Calculated properties

| Crystal | Symmetry | Case | Method | Remark | Total spin magnetic moment of the cell [μ_B] | Maximum spin magnetic moment on a single atom [μ_B] |
|---|---|---|---|---|---|---|
| trigonal ordered Ga<sub>0.5</sub>Al<sub>0.5</sub>As | P3m1, No. 156 | neutral arsenic vacancy defect (site 5 of 6), cell size N<sub>atoms</sub> = 36 | r2SCAN+D3(BJ) | doubtful: the moment doesn't fit the electron count, so bands are partly filled on this k-mesh | 0.868 | 0.090 |
| trigonal PbGeC<sub>2</sub> | P3m1, No. 156 | neutral lead vacancy defect (site 1 of 2), cell size N<sub>atoms</sub> = 32 | RPBE | doubtful: the moment doesn't fit the electron count, so bands are partly filled on this k-mesh | 0.857 | 0.132 |